{"formula": "MoSe2", "case": "sheet", "xc": "GGA-PBE", "unit cell dimension a [Å]": 3.319, "geometric thickness (center to center of the outermost atoms) [Å]": 3.338}
{"formula": "NbWS4", "sg": "Pmma", "case": "sheet, 1 layer", "xc": "r2SCAN+D3(BJ)", "DOS within ~0.2 eV of EF [states/eV per atom]": 0.404}
{"formula": "C₂GeSi₂Sn", "sg": "I4̄m2", "case": "point defect Sb_Sn, 1 in every 5 substituted", "xc": "AM05", "remark": "doubtful: it includes the strain energy of another functional's geometry", "ΔE_sub [eV]": 1.08}
{"formula": "FLi (110) surface", "case": "t_film = 9.9 Å", "xc": "r²SCAN", "IP [eV]": 7.56, "experiment": "FLi (Fm-3m): ionisation energy 12 eV (approximate value, top of F 2p valence band)"}
{"formula": "body-centered cubic K (001) surface", "case": "t_film = 7.8 Å", "xc": "GGA-PBEsol", "distance between the top and bottom atomic planes of the slab [Å]": 5.348}
{"formula": "O₄SiSn", "sg": "C222₁", "case": "point defect v_Sn (q = 0), 24-atom supercell", "xc": "r²SCAN", "net spin magnetic moment per cell [μB]": 4, "maximum site-projected spin moment [μB]": 0.667}
{"formula": "BaCaSb₄", "sg": "Pm", "case": "point defect Ge_Sb (site 4 of 4), 1 in every 16 substituted", "xc": "GGA-PBE", "DOS within ~0.4 eV of EF [states/eV per atom]": 0.266}
{"formula": "WMoSi4", "sg": "P4/mmm", "xc": "GGA-PBE", "average volume per atom [Å³/atom]": 13.7}
{"formula": "AlB2-type TaB2", "sg": "P6/mmm", "case": "neutral H interstitial, 24-atom cell", "xc": "r²SCAN", "DOS within ~0.4 eV of EF [states/eV per atom]": 0.297}
{"formula": "CdMg₂O₄Zn (112̄0) surface", "sg": "P3m1", "case": "t_film = 6.6 Å", "xc": "DFT-LDA", "surface energy per unit area [J/m²]": 1.23}
{"formula": "Cd₂SSe", "sg": "R3̄m", "case": "point defect As_S, 1 in every 7 substituted", "xc": "PET-OMAD-S+D3(BJ) (machine-learned potential)", "ΔE_sub [eV]": 2.00}
{"formula": "YB12", "sg": "Fm-3m", "case": "(001) surface, 11.2 Å film", "xc": "r²SCAN", "work function [eV]": 5.35, "experiment": "YB12 (Fm-3m): work function 4.59 eV (298 K)"}
{"formula": "N₅Sc₄Y", "sg": "C2/m", "case": "point defect C_N (next to 6 Sc), 1 in every 15 substituted", "xc": "AM05", "remark": "doubtful", "net spin magnetic moment per cell [μB]": 0.005, "maximum site-projected spin moment [μB]": 0.001}
{"formula": "AlAs₃Ga₄Sb₂", "sg": "Cm", "xc": "DFT-LDA", "average volume per atom [Å³/atom]": 24.6}
{"formula": "Au₃CuSn₄ (100) surface", "sg": "C2/m", "case": "t_film = 16.5 Å", "xc": "GGA-PBE", "average nearest-neighbour interatomic distance [Å]": 2.719, "distance between the top and bottom atomic planes of the slab [Å]": 15.93, "minimum atomic pair distance r_min [Å]": 2.578}
{"formula": "In2Ga2Te3S", "sg": "R3m", "xc": "PBE+D3(BJ)", "theoretical density [g/cc]": 5.407, "average nearest-neighbour interatomic distance [Å]": 2.652, "unit cell dimension a [Å]": 4.133, "c [Å]": 48.84, "average bond length from S to its 3 closest atoms [Å]": 2.517, "average bond length from Te to its 3 closest atoms [Å]": 2.773}